{"formula": "TaZr2TiN4", "sg": "Pmm2", "xc": "mBEEF", "DOS near EF (about ±0.2 eV) [states/eV per atom]": 0.363}
{"formula": "Ba₄PtP", "sg": "P2/m", "case": "+0.5% biaxial strain in the (010) plane", "xc": "rMGGAC", "DOS near EF (about ±0.2 eV) [states/eV per atom]": 0.605}
{"formula": "YNiC₂", "sg": "Amm2", "xc": "HSE06", "DOS near EF (about ±0.2 eV) [states/eV per atom]": 0.178, "mean Fermi speed [10⁵ m/s]": 5.832}
{"formula": "Cu₂VS₄", "sg": "P-42m", "case": "+1.6% biaxial strain in the (001) plane", "xc": "rVV10", "DOS near EF (about ±0.2 eV) [states/eV per atom]": 0.809, "energy relative to the unstrained structure [meV atom⁻¹]": 3.407, "average in-plane stress (tensile positive) [GPa]": 1.517}
{"formula": "HfTiWN₃", "sg": "I4mm", "xc": "sX-LDA", "remark": "doubtful", "DOS near EF (about ±0.2 eV) [states/eV per atom]": 0.231}
{"formula": "Zn3ScS4", "sg": "Cmmm", "xc": "PBEsol", "DOS near EF (about ±0.2 eV) [states/eV per atom]": 0.341}
{"formula": "ScZrCo₄", "sg": "F-43m", "xc": "WC", "DOS near EF (about ±0.2 eV) [states/eV per atom]": 1.079}
{"formula": "Zr₂VSi₂", "sg": "P4/mbm", "xc": "PBEsol", "DOS near EF (about ±0.2 eV) [states/eV per atom]": 0.568, "arithmetic mean of the Voigt and Reuss shear moduli [GPa]": 108.1, "polycrystalline Young's modulus (Hill) [GPa]": 264.5, "C11 [GPa]": 283.4, "C12 [GPa]": 97.75, "C13 [GPa]": 107.2}